Computed values

Li6ZnGa2 [C2/m] by GGA-PBEsol → average distance between Li and its 10 nearest neighbours 2.906 Å